Compound, Space group, System, Theory, Remark, Result, expt.
tetragonal TiVFe2, P4/mmm, -, PBE, -, density of states within about 0.2 eV of the Fermi level 0.929 states/eV per atom; mean Fermi velocity 2.517 10⁵ m/s; spin polarisation near the Fermi level 59.71 %; largest spin moment on one atom 0.564 μB, -
LuNbS4, I-4m2, at 3 GPa, PBEsol, doubtful, density of states within about 0.2 eV of the Fermi level 0.158 states/eV per atom, -
orthorhombic MnFe2CoNi8, Pmm2, +1.6% isotropic strain within the (010) plane, PBE, -, volume 11.4 Å³ per atom, -
tetragonal Au9InSnSb, P4mm, -, MACE-MPA-0 (machine-learned potential), without LO-TO splitting, top optical phonon 114 cm⁻¹, -
trigonal Cs5RbI6, P-3m1, -, SevenNet-0 (machine-learned potential), -, lowest optical phonon at the zone centre (negative if imaginary) 16.45 cm⁻¹, -
TiGe, F-43m, -, PBEsol, -, volume 23.9 Å³ per atom, -
zincblende zinc(II) sulfide, F-43m, "-2.4% strain along the [110] axis, no transverse cell relaxation", GW (G0W0 from PBE), -, calculated smallest direct gap 3.136 eV, "unstrained ZnS (zincblende, F-43m): band gap = 3.66 eV (300 K)"
LiNaClBr, R3m, -, r2SCAN, -, calculated band gap 5.27 eV, -
SnGeN2, Ima2, -3% biaxial strain in the (010) plane, PBEsol, -, mean electron mass 0.26 electron masses, -
monoclinic RbNaH2O2, Pm, -, PBE, doubtful, hole mass (harmonic mean over directions) 1.958 m_e, -
HfZrTiN3, P3m1, -0.5% biaxial strain in the (0001) plane, PET-OMat-S (machine-learned potential), -, volume 11.1 Å³ per atom, -
rhombohedral Al4C2Sn, R3m, -, PET-OMat-S (machine-learned potential), -, lowest optical phonon at the zone centre (negative if imaginary) -55.74 cm⁻¹, -
TlSe-type InGaSe2, I4/mcm, "biaxially strained by +1.5% in the (110) plane, cell otherwise fixed", r2SCAN, -, "energy relative to the unstrained cell 2.651 meV/atom; mean in-plane stress, positive in tension 1.150 GPa", -
Ti3Nb2Cr3N8, Pm, +2.4% biaxial strain in the (010) plane, SevenNet-0 (machine-learned potential), -, volume 9.9 Å³ per atom, -
monoclinic H2InTiO4, Pm, -, PBE, -, density 4.916 g/cm³; mean distance to the nearest neighbour 1.431 Å; lattice constant a 4.634 Å; lattice constant b 3.170 Å; lattice constant c 5.259 Å; β of the conventional cell 90.37 °, -
WSeTe, P-6m2, -, PBE+D3(BJ), -, energy of formation -0.29 eV per atom, -